r²SCAN run on cubic NiFe3N (space group Pm-3m) finished: bulk modulus K = 205 GPa